First-principles data

Pr(OH)₃ [P6₃/m, hexagonal] by r2SCAN → electron effective mass 0.61 m0
Ba2IF3 [P-3m1] by r2SCAN → EFG Vzz (Ba) 7.84 ×10²¹ V/m², η of the EFG at Ba 0.00, size of the Ba NMR quadrupolar coupling CQ 44.8 MHz, highest pure quadrupole resonance frequency of barium 22.4 MHz, EFG Vzz (I) 6.81 ×10²¹ V/m², η of the EFG at I 0.00
Sr₃Ni₂O₆ [I4/mmm, tetragonal] by r2SCAN+U → mean Sr Bader volume 15.8 Å³, mean Ni Bader volume 9.1 Å³, mean O Bader volume 13.3 Å³
BaGaSn3 [I4mm] by r2SCAN → optical absorption per unit volume of a small spherical particle in water between 400 and 700 nm 11 μm²/μm³, optical absorption per unit volume of a small spherical particle in water between 700 and 1350 nm 4.0 μm²/μm³
Sm3NbO4S3 [Pna21] by r2SCAN → Sm 5d electron count per atom (filled states) 1.5, VBM-referenced center of mass of the occupied Sm 5d partial DOS -3.21 eV, Nb 4d electron count per atom (filled states) 2.8, VBM-referenced center of mass of the occupied Nb 4d partial DOS -4.31 eV, O 2p electron count per atom (filled states) 4.8, VBM-referenced center of mass of the occupied O 2p partial DOS -3.36 eV
Tl3Sc(PO4)2 [P-3m1] by HSE06 → theoretical minimum vertical gap between the valence and conduction bands 4.71 eV, theoretical band gap with SOC 4.40 eV, theoretical direct gap Eg,dir with spin-orbit coupling included 4.49 eV
LaMnCo2 [Pmmn] by r2SCAN with spin–orbit coupling → spin-only magnetisation 0.94 T
Ca₂Au₃Zn₄Ga [P4̄m2, tetragonal] by r2SCAN → unscreened intraband plasma energy 5.58 eV, smallest eigenvalue of the unscreened plasma frequency tensor 3.71 eV, first (lowest) plasmon energy 10.64 eV, plasmonic quality factor −ε1/ε2 at 633 nm 1.3, percentage of solar radiation absorbed by an opaque slab 24 %, T_vis of a 10 nm film 30 %
spinel ZnIn₂O₄ [Fd3̄m, cubic] by HSE06 → theoretical energy band gap 2.95 eV
Mo2CrGe [P42/mmc] by r2SCAN → Mo 4d electron count per atom (filled states) 5.3, occupied Mo 4d band center relative to the Fermi level -2.92 eV, Cr 3d electron count per atom (filled states) 5.0, occupied Cr 3d band center relative to the Fermi level -2.36 eV, Ge 4s electron count per atom (filled states) 1.2, occupied Ge 4s band center relative to the Fermi level -10.20 eV
Gd₃AlVS₇ [P6₃, hexagonal] by r2SCAN → mean Bader charge on gadolinium atoms 1.95 e, mean Bader charge on aluminum atoms 2.36 e, mean Bader charge on vanadium atoms 1.28 e, mean Bader charge on sulfur atoms -1.36 e
Fr2V3O8 [P4bm] by r2SCAN+U → total spin moment (SOC included) 1.00 μB per formula unit
Nb2WMn [P4/mmm] by r2SCAN → ε″ (interband, 0.5 eV) 63, ε″ (interband, 0.75 eV) 67, ε″ (interband, 1 eV) 67, ε″ (interband, 1.25 eV) 47, ε″ (interband, 1.5 eV) 41, ε″ (interband, 2 eV) 27
AgCuPdBr₆ [P4₂nm, tetragonal] by r2SCAN+rVV10 → nearest-neighbour bond length d(Cu–Br) 2.49 angstrom, nearest-neighbour bond length d(Pd–Br) 2.50 angstrom, nearest-neighbour bond length d(Ag–Br) 2.68 angstrom
MgMn₃TiO₈ [P1, triclinic] by r2SCAN+U → electron effective mass 2.10 m0
C₂H₃MnN₉O [P2₁/c, monoclinic] by r2SCAN with spin–orbit coupling → magnetocrystalline anisotropy energy per unit volume 0.021 MJ/m³, E_MCA 0.020 meV per magnetic atom